Calculated properties

SrB₂O₃F₂ (space group P2₁/c) / DFT (r2SCAN) / energy above the lowest-energy combination of other phases 8 meV atom⁻¹
strontium ruthenium hydride Sr₅Ru₃H₁₆ (space group R3m) / DFT (r2SCAN) / bulk modulus K 53 GPa
Y9ON6F5 (space group Cm) / DFT (r2SCAN) / G-modulus 86 GPa / elastic modulus 214 GPa
cobalt germanide Co₂Ge₃ (space group P-3m1), (11-20) surface / DFT (r2SCAN) / E_vac − EF 4.63 eV
calcium iron oxide CaFeO₄ (space group I4₁/amd) / r²SCAN+U / net magnetic moment μ 0.00 Bohr magnetons per atom
nickel iron antimonide Ni₂FeSb (space group P4/nmm) / DFT (r2SCAN) / G-modulus 26 GPa / elastic modulus 68 GPa
ZnGa2SnN4 (space group Pc) / DFT (r2SCAN) / net magnetic moment μ 0.00 Bohr magnetons per atom
yttrium copper arsenide YCuAs₂ (space group P4/nmm), (102) surface / r²SCAN+rVV10 / surface energy σ 1.11 J m⁻²